Calculated properties

| crystal | case | theory | remark | relative contribution of the named vibration to the band [%] |
|---|---|---|---|---|
| a-SiO2 (4.1 OH/nm²) | band of the bend of OH bonded to Si (mixed with the Si-O stretch of OH bonded to Si; the 2nd highest in wavenumber of 3 such; one mode per cell) at the reacting site before the step (O)2Hf(NEtMe)2* + H2O → (O)2Hf(NEtMe)(OH)* + HNEtMe (earlier: Hf(NEtMe)4 binds at O-H and loses NEtMe as HNEtMe, then the grafted group loses NEtMe as HNEtMe to another O-H), computational cell 1.5 nm² in area | r²SCAN+rVV10 | one small patch, and a learned potential made the glass | 40 |
| bare Mo(110) | band of the bend of CH bonded to two C and Ru (mixed with the C-C stretch of CH bonded to two C and Ru; the 4th highest in wavenumber of 6 such; 2 modes per cell) at the reacting site after the step RuCp2 → Ru(C5H5)* + C5H5*, 1.1 nm² cell | r²SCAN+rVV10 | the product may have lower forms | 56 |